Calculated properties

crystal  symmetry  case  theory  remark  specific surface energy [J m-2]  lab value
iridium monoboride  Pnma, orthorhombic  (010) face, 7.7 Å thick film  HSEsol  doubtful: it includes the strain energy of another functional's geometry  2.63  -
VHf2NbC4  C2/m, monoclinic  (010) face, 7.9 Å thick film  r²SCAN  doubtful: it includes the strain energy of another functional's geometry  3.31  -
Sc3SbSe2  C2/c, monoclinic  (010) face, 11.7 Å thick film  r2SCAN+SOC  doubtful: it includes the strain energy of another functional's geometry  0.89  -
Y2InN  Cmcm, orthorhombic  (110) face, 10.3 Å thick film  r2SCAN+SOC  doubtful: it includes the strain energy of another functional's geometry  1.31  -
Pd4NiIn5  P4/mmm  (110) surface, 6.8 Å film  PBEsol  -  0.99  -
NiTi  Pnma, orthorhombic  (001) face, 10.1 Å thick film  PBEsol  -  2.33  -
InGa2As2Sb  I-4m2, tetragonal  (100) face, 6.3 Å thick film  r²SCAN  -  0.62  -
MgPb2Sn2S5  R3m  (11-20) surface, 4.0 Å film  HSE06  -  0.07  -
disodium peroxide  Immm, orthorhombic  (010) face, 14.5 Å thick film  r2SCAN+rVV10  -  0.67  -
Au2AgZn4  R-3m, rhombohedral  (0001) face, 20.7 Å thick film  HSE12s  doubtful: it includes the strain energy of another functional's geometry  0.84  -
orthorhombic calcium metagermanate perovskite  -  (100) face, 5.3 Å thick film  vdW-DF3-opt2  doubtful: it includes the strain energy of another functional's geometry  1.09  -
BaCaF2  R-3m, rhombohedral  (11-20) face, 10.9 Å thick film  GAM  doubtful: it includes the strain energy of another functional's geometry  0.45  -
CsMo3Te3  P63/m  (10-10) surface, 8.7 Å film  LDA  doubtful: it includes the strain energy of another functional's geometry  0.19  -
In2AsSb  P4/nmm, tetragonal  (101) face, 8.5 Å thick film  r²SCAN  -  0.38  -
polar orthorhombic zirconium(IV) oxide  -  (110) face, 10.9 Å thick film  HSEsol  doubtful: it includes the strain energy of another functional's geometry  1.64  ZrO2 (monoclinic, P21/c): mean surface energy 2.9 J/m² (surface enthalpy, hydrated surface, averaged over facets, calorimetry on nanoparticles)
tricopper silicide  P63/mmc, hexagonal  (0001) face, 8.1 Å thick film  r2SCAN+D4  -  1.50  -
Mg4In3Ga  P4/mmm, tetragonal  (110) face, 4.5 Å thick film  HSE06  doubtful: it includes the strain energy of another functional's geometry  0.64  -
CaAs  P-62m  (10-10) surface, 4.5 Å film  BEEF-vdW  doubtful: it includes the strain energy of another functional's geometry  0.89  -
Y6Sb5Se  C2/m  (010) surface, 6.4 Å film  r2SCAN+SOC  doubtful: it includes the strain energy of another functional's geometry  1.22  -
Hf2TiMoN2  Amm2, orthorhombic  (010) face, 7.5 Å thick film  r²SCAN  -  2.67  -
BaGaSbF  P4/nmm  (100) surface, 9.6 Å film  r²SCAN  -  0.35  -
TiAuAl  F-43m, cubic  (110) face, 8.5 Å thick film  PBEsol  -  1.96  -
BaSrCdAs2  Cmc21, orthorhombic  (100) face, 6.7 Å thick film  HSEsol  doubtful: it includes the strain energy of another functional's geometry  0.89  -
AgAl5  P-3m1, trigonal  (10-10) face, 12.4 Å thick film  HSE06  doubtful: it includes the strain energy of another functional's geometry  0.95  -
BaPdAgZn  R3m  (11-20) surface, 11.2 Å film  r²SCAN  -  0.74  -
Ti4Co3Pd  R-3m  (11-20) surface, 4.2 Å film  PBEsol  -  1.79  -
LaPdAuAg  R3m, rhombohedral  (11-20) face, 11.5 Å thick film  r2SCAN+SOC  doubtful: it includes the strain energy of another functional's geometry  1.05  -
K2CdSbH  P21/m, monoclinic  (010) face, 7.2 Å thick film  PBEsol  -  0.35  -
BaSr3Sb2O  I4mm, tetragonal  (100) face, 12.4 Å thick film  PBEsol  -  0.78  -
Y3PSb2  I4/mmm  (100) surface, 10.5 Å film  WC  doubtful: it includes the strain energy of another functional's geometry  1.25  -
Ag2SiTe3  Imm2, orthorhombic  (010) face, 12.9 Å thick film  SCAN  doubtful: it includes the strain energy of another functional's geometry  0.20  -
TiZn  P4/mmm, tetragonal  (101) face, 4.5 Å thick film  PET-MAD-S 1.6 (machine-learned potential)  -  1.89  -